Within BEEF-vdW, tetragonal Zr4PtCu (I422) is found to have a theoretical VBM–CBM gap of 0.00 eV.
tetragonal CuAgHgSiS4 (I-4) was studied in HSE, where its formation energy equals -0.46 eV per atom.
monoclinic ordered Hf0.5Ti0.5S0.5Se1.5 (Pm) was studied in vdW-DF2 (remark: doubtful: it includes the strain energy of another functional's geometry), where its formation energy equals -1.32 eV per atom.
Within PET-OMat-S+D3(BJ) (machine-learned potential), tetragonal MgCu2SiTe4 (I-42m) is found to have an atomic volume of 27.1 Å³/atom.
trigonal HfPt2Se5Te (P3m1) (biaxial ε∥ = +1.5%, (0001) plane) was studied in MS-B86bl, where its DOS within ~0.2 eV of EF equals 0.129 states/eV per atom.
monoclinic WSnSe4 (Cm) was studied in rVV10, where its DOS within ~0.2 eV of EF equals 0.432 states/eV per atom.
Within WC, tetragonal KLaCl4 (P4/mmm) is found to have a theoretical VBM–CBM gap of 3.37 eV.
rhombohedral ZrNbO4 (R-3m) (-1% uniaxial deformation along [0001]) was studied in LAK, where its theoretical VBM–CBM gap equals 0.00 eV.
As measured, CuTlSe2 (chalcopyrite, I-42d) has a density of 7.11 g/cm³ (low-temperature form). tetragonal CuTlSe2 (P-4m2) was studied in r²SCAN, where its density equals 6.865 g/cm^3, its nearest-neighbor distance averaged over all atoms equals 2.493 angstrom, its lattice parameter a equals 4.195 angstrom, its c-axis length equals 5.854 angstrom and its average Se-site bond length (4 nearest neighbors) equals 2.566 angstrom.
SbGaSeTe2 (R3m) (at 4 GPa) was studied in r2SCAN+rVV10, where its DOS within ~0.2 eV of EF equals 0.150 states/eV per atom.
FeRh2Al3 (P4/mmm) was studied in GGA-PBEsol, where its lowest ω_opt(Γ) (< 0 if imaginary) equals 126.4 cm-1.
Within r²SCAN, tetragonal NbMoAl6 (P4/mmm) (-3% uniaxial deformation along [001]) is found to have a lattice parameter a of 3.835 angstrom, a c-axis length of 8.190 angstrom, a density of 4.834 g/cm^3, a nearest-neighbor distance averaged over all atoms of 2.712 angstrom, a shortest Mo nearest-neighbour distance of 2.712 angstrom and a distance from molybdenum to the furthest atom in its first coordination sphere of 2.780 angstrom.